[SOGGA] (001)-oriented CoLaGe2 surface in Cmcm, 12.6 Å thick film: DOS within ~0.2 eV of EF = 0.823 states/eV per atom
[vdW-DF3-opt2] (100)-oriented Sn2Au2Ba surface in P4/nmm, 7.1 Å thick film (remark: doubtful): DOS within ~0.2 eV of EF = 0.741 states/eV per atom
[vdW-DF3-opt2] Au3Ge2 in P-1: DOS within ~0.2 eV of EF = 0.346 states/eV per atom
[DFT (PBEsol)] (110)-oriented CuY2Ca surface in P4/mmm, 4.9 Å thick film: DOS within ~0.2 eV of EF = 0.966 states/eV per atom
[r2SCAN meta-GGA] (100)-oriented Ni3V2 surface in Cmcm, 12.6 Å thick film: DOS within ~0.2 eV of EF = 0.783 states/eV per atom, degree of spin polarisation around EF = 8.00 %, largest local magnetic moment (spin contribution) = 1.107 Bohr magnetons
[r2SCAN meta-GGA] Al2CuPtRu2 in P4/mmm: DOS within ~0.2 eV of EF = 0.893 states/eV per atom
[HLE17] Ir2FeTi3 in P4/mmm: DOS within ~0.2 eV of EF = 0.991 states/eV per atom
[r2SCAN+rVV10] (001)-oriented tetragonal yttrium dicarbide surface in I4/mmm, 15.4 Å thick film: DOS within ~0.2 eV of EF = 0.302 states/eV per atom
[r2SCAN meta-GGA] Hf2V2C3 in C2/m, (001) surface, 14.9 Å film: DOS within ~0.2 eV of EF = 0.406 states/eV per atom, degree of spin polarisation around EF = 31.90 %, largest local magnetic moment (spin contribution) = 1.262 Bohr magnetons
[HSE06 hybrid DFT] CaYPt2 in Fm-3m, (110) surface, 7.3 Å film: DOS within ~0.2 eV of EF = 0.404 states/eV per atom
[BEEF-vdW] MgTi4O8 in F-43m, (001) surface, 8.4 Å film: DOS within ~0.2 eV of EF = 0.477 states/eV per atom
[r2SCAN meta-GGA] (100)-oriented Ga2HfY2 surface in P4/mbm, 14.5 Å thick film: DOS within ~0.2 eV of EF = 0.981 states/eV per atom